{"formula": "orthorhombic RhSi (rhodium silicide)", "sg": "Pnma, No. 62", "case": "bound S–vacancy pair, with the vacancy on the Rh site,, 4 Si and 1 Rh around the sulfur atom", "xc": "PBEsol on rescaled r2SCAN geometries", "remark": "not checked against measurements", "interstitial S–vacancy binding energy without zero-point correction (positive = attractive) [eV]": 3.57, "S–vacancy binding energy (relative to interstitial S, positive for attraction, with r2SCAN ZPE correction) [eV]": 3.60}
{"formula": "orthorhombic Mo2C (dimolybdenum carbide)", "sg": "Pbcn, No. 60", "case": "bound S–vacancy pair, with the vacancy on the C site,, sulfur with 6 Mo in its first coordination shell", "xc": "r2SCAN", "remark": "not checked against measurements; the lowest interstitial has a host atom off its site, which may take a high barrier to reach; in the undisturbed crystal it would dissolve less, bind to vacancies more strongly and perhaps move faster", "interstitial S–vacancy binding energy without zero-point correction (positive = attractive) [eV]": 2.04, "E_bind(S_i–vacancy) incl. ZPE (attraction positive) [eV]": 2.03}